Simulation summary

AuAlSiSe4 [I-4, #82] by HSE12 (remark: without LO-TO splitting) -> highest phonon wavenumber at q = 0 (without LO–TO splitting) 435 cm⁻¹
PbAg2SiSTe3 [Cm, #8] by HSE06 (remark: without LO-TO splitting) -> highest phonon wavenumber at q = 0 (without LO–TO splitting) 491 cm⁻¹
Cd3BiI3 [Pm, #6] by r²SCAN (remark: without LO-TO splitting) -> highest phonon wavenumber at q = 0 (without LO–TO splitting) 167 cm⁻¹
GaAl3AsSb3 [P3m1, #156], uniaxially strained by +2.4% along [0001], zero transverse strain by PET-OMAD-S (machine-learned potential) (remark: without LO-TO splitting) -> highest phonon wavenumber at q = 0 (without LO–TO splitting) 326 cm⁻¹